monoclinic HfO2, Ti substitutional on Hf paired with an O-site vacancy, charge +1, spin 1/2, on the O site with 3 Hf at a mean 2.08 Å, about C1 symmetry, nucleus: O with 1 Ti at 2.02 Å and 3 Hf at 2.14 to 2.23 Å, 2.02 Å from the atom with the most spin
functional: DFT-HSE06
oxygen-17 hyperfine interaction tensor eigenvalue closest to zero: 1.83 MHz
¹⁷O principal hyperfine coupling constant (middle by magnitude): 2.28 MHz
largest-magnitude principal value of the ¹⁷O hyperfine tensor: -6.61 MHz
core-polarization contribution to the ¹⁷O isotropic hyperfine coupling constant: 0.75 MHz

alpha-Al2O3 in R-3c, Ge on Al's site next to a vacancy of Al, charge 0, spin 1, about C1 symmetry, nucleus: O with 3 Al at 1.77 to 1.85 Å, 3.11 Å from the atom with the most spin
functional: DFT-HSE06
remark: the ground state is unsure
oxygen-17 hyperfine interaction tensor eigenvalue closest to zero: -0.90 MHz
¹⁷O principal hyperfine coupling constant (middle by magnitude): -1.42 MHz
largest-magnitude principal value of the ¹⁷O hyperfine tensor: -14.9 MHz
core-polarization contribution to the ¹⁷O isotropic hyperfine coupling constant: 3.82 MHz

alpha-quartz SiO2 in P3221, B on Si's site, charge +1, spin 1, about C2 symmetry, nucleus: O with 1 B at 1.41 Å and 1 Si at 1.66 Å, 2.2 Å from the atom with the most spin, mean of 2 alike
functional: DFT-HSE06
remark: a lower, rearranged state exists; HSE06, which gave the structure, may spread the hole too far
oxygen-17 hyperfine interaction tensor eigenvalue closest to zero: -1.75 MHz
¹⁷O principal hyperfine coupling constant (middle by magnitude): 2.33 MHz
largest-magnitude principal value of the ¹⁷O hyperfine tensor: -79.9 MHz
core-polarization contribution to the ¹⁷O isotropic hyperfine coupling constant: 23.9 MHz

InGaZnO4 in P2/m, Mg on Zn's site next to Zn on Ga's site, Ga and Zn ordered in rows, charge 0, spin 1/2, about C1 symmetry, nucleus: O with 1 Ga at 1.89 Å, 2 Zn at 1.99 Å and 1 Mg at 2.10 Å, 2.81 Å from the atom with the most spin
functional: DFT-HSE06
oxygen-17 hyperfine interaction tensor eigenvalue closest to zero: 1.18 MHz
¹⁷O principal hyperfine coupling constant (middle by magnitude): 1.22 MHz
largest-magnitude principal value of the ¹⁷O hyperfine tensor: -14.9 MHz
core-polarization contribution to the ¹⁷O isotropic hyperfine coupling constant: 4.32 MHz